Interstitial W in cubic Sc2O3 (Ia-3) was studied in r2SCAN (remark: the spin is unsure; a lower state may be missing), where its μ_W in the PAW sphere at defect charge state q = +5 equals 0.66 μ_B, its μ_W in the PAW sphere at defect charge state q = +4 equals 1.39 μ_B, its μ_W in the PAW sphere at defect charge state q = +3 equals 2.07 μ_B and its μ_W in the PAW sphere at defect charge state q = +1 equals 0.72 μ_B.